Calculated properties

With r2SCAN+D3(BJ), we obtain for Mg<sub>6</sub>Hg<sub>3</sub>Se<sub>4</sub>S<sub>2</sub>Te<sub>3</sub> (#8) (remark: doubtful: it includes the strain energy of another functional's geometry) a mixing enthalpy with respect to P3m1 HgMg<sub>2</sub>Se<sub>2</sub>Te and P3m1 HgMg<sub>2</sub>S<sub>2</sub>Te of -0.042 meV/atom.